| Compound | Symmetry | Functional | Electron effective mass [electron masses] |
|---|---|---|---|
| BiAtCl2 | No. 12 | r²SCAN+rVV10 | 0.55 |
| BiMgInBr6 | No. 163 | r²SCAN+rVV10 | 0.87 |
| KGeICl2 | No. 11 | r²SCAN+rVV10 | 0.33 |
| HfV3O9 | Cc | r²SCAN+U | 1.40 |
| C10H22O4SeSn2 | No. 2 | r²SCAN+rVV10 | 38.00 |
| FrMgBr3 | No. 194 | r²SCAN+rVV10 | 0.29 |
| Na3LiH4 | Cmmm | r²SCAN | 0.65 |
| K2Au2SnS4 | No. 2 | r²SCAN+rVV10 | 0.52 |
| ordered KNa0.5Li0.5Se | No. 72 | r²SCAN+rVV10 | 0.29 |
| USe2Cl2 | No. 12 | r²SCAN+rVV10 | 13.00 |
| Li4Ga3Si3O12Cl sodalite | - | r²SCAN | 0.52 |
| Nd3Si2S8I | No. 15 | r²SCAN | 1.70 |
| C2H6AlCl3Te | No. 57 | r²SCAN+rVV10 | 1.10 |
| NaPuWO4(SO4) | I-4 | r²SCAN | 6.60 |
| La5AgTi2O7S5 | No. 62 | r²SCAN | 3.80 |
| C24H22O12P4Rb2 | No. 2 | r²SCAN+rVV10 | 9.40 |
| Li4CuNpO6 | No. 5 | r²SCAN | 11.00 |
| Ba2HoTaO6 | Fm-3m | r²SCAN | 0.65 |
| C11H12Cl2N2OS | No. 2 | r²SCAN+rVV10 | 26.00 |
| Ti2Te2O5F5 | No. 11 | r²SCAN+U+rVV10 | 14.00 |
| H3O2 | No. 15 | r²SCAN+rVV10 | 1.40 |
| CaGdAl3O7 | P21 | r²SCAN | 28.00 |
| CoSc2IO8 | No. 65 | r²SCAN | 19.00 |
| ordered Cs1.5Na0.5HgF4 | No. 164 | r²SCAN | 0.76 |